Calculated properties

1T-hafnium disulfide, +1% biaxial strain parallel to (0001) by r2SCAN+D3(BJ) → energy relative to the unstrained cell 2.300 meV/atom, mean in-plane stress, positive in tension 1.750 GPa
ordered Ga0.25Al0.75N (P-43m, #215), +1.5% (001) biaxial strain, out-of-plane dimension fixed by PET-MAD-S 1.6 (machine-learned potential) → energy relative to the unstrained cell 6.502 meV/atom, mean in-plane stress, positive in tension 6.293 GPa
MgHg3S2Te2 (R3m, #160), +2% (0001) biaxial strain, out-of-plane dimension fixed by HSE → energy relative to the unstrained cell 7.481 meV/atom, mean in-plane stress, positive in tension 1.906 GPa
CoNi3 (R-3m, #166), +2.4% (0001) biaxial strain, out-of-plane dimension fixed by EAM (force field) → energy relative to the unstrained cell 12.81 meV/atom, mean in-plane stress, positive in tension 7.659 GPa
Cs2PoI6 (I4/m), +1.5% biaxial strain in the (001) plane by GGA-PBEsol → energy relative to the unstrained cell 0.506 meV/atom, mean in-plane stress, positive in tension 0.157 GPa
MoPt2 (Immm, #71), -1.5% axial strain in the [100] direction by PET-OMat-S (machine-learned potential) → energy relative to the unstrained cell 3.246 meV/atom, uniaxial stress, positive in tension -4.578 GPa
WSSe (P-3m1), -1.6% biaxial strain in the (0001) plane by GFN1-xTB (tight binding) → energy relative to the unstrained cell 6.528 meV/atom, mean in-plane stress, positive in tension -3.741 GPa
wurtzite-kesterite Ag2ZnSiS4, +3% (010) biaxial strain, out-of-plane dimension fixed by LDA → energy relative to the unstrained cell 19.04 meV/atom, mean in-plane stress, positive in tension 4.818 GPa
InAl3PAs3 (Pmm2, #25), -2% axial strain in the [010] direction by GGA-PBEsol → energy relative to the unstrained cell 3.017 meV/atom, uniaxial stress, positive in tension -2.080 GPa
Y3CuSnS7 (P63, #173), +3% biaxial strain parallel to (0001) by r²SCAN → energy relative to the unstrained cell 10.87 meV/atom, mean in-plane stress, positive in tension 2.599 GPa
ScGaAlN3 (P3m1, #156), +1% strain along the [1-100] axis, no transverse cell relaxation by PET-OMat-S (machine-learned potential) → energy relative to the unstrained cell 1.335 meV/atom, uniaxial stress, positive in tension 4.232 GPa
In2Al2P3As (R3m, #160), +3% (0001) biaxial strain, out-of-plane dimension fixed by optB86b-vdW → energy relative to the unstrained cell 20.74 meV/atom, mean in-plane stress, positive in tension 4.364 GPa